First-principles data

[revPBE+D3] gamma-CuI (F-43m): top Γ-point phonon frequency ν_max with the long-range dipole-dipole (LO-TO) correction = 162 cm⁻¹, LO phonon frequency at Γ = 162 cm⁻¹; vs lab value: zone-centre LO phonon = 151 cm⁻¹ (zincblende, 40 K)
[BLYP] cubic BaF2 (Fm-3m): top Γ-point phonon frequency ν_max with the long-range dipole-dipole (LO-TO) correction = 317 cm⁻¹, LO phonon frequency at Γ = 317 cm⁻¹; vs lab value: zone-centre LO phonon = 319 cm⁻¹ (fluorite)
[B3LYP] Ti2AlC MAX phase (#194) (remark: the same as without the splitting, since it is a metal in B3LYP): top Γ-point phonon frequency ν_max with the long-range dipole-dipole (LO-TO) correction = 634 cm⁻¹
[r2SCAN+rVV10] 9R-BaRuO3 (R-3m) (remark: the same as without the splitting, since it is a metal in r²SCAN+rVV10): top Γ-point phonon frequency ν_max with the long-range dipole-dipole (LO-TO) correction = 643 cm⁻¹
[DFT-PBE] B1 columbium carbide (remark: the same as without the splitting, since it is a metal in PBE): top Γ-point phonon frequency ν_max with the long-range dipole-dipole (LO-TO) correction = 517 cm⁻¹
[rev-vdW-DF2] europous fluoride (#225) (remark: the same as without the splitting, since it is a metal in rev-vdW-DF2): top Γ-point phonon frequency ν_max with the long-range dipole-dipole (LO-TO) correction = 278 cm⁻¹; vs lab value: zone-centre LO phonon = 347 cm⁻¹ (fluorite, 298 K)
[BLYP] plumbous fluoride (#225): top Γ-point phonon frequency ν_max with the long-range dipole-dipole (LO-TO) correction = 303 cm⁻¹, LO phonon frequency at Γ = 303 cm⁻¹; vs lab value: zone-centre LO phonon = 340 cm⁻¹ (fluorite, 100 K)
[DFT (r2SCAN)] yttrium aluminum garnet (Y3Al5O12): top Γ-point phonon frequency ν_max with the long-range dipole-dipole (LO-TO) correction = 867 cm⁻¹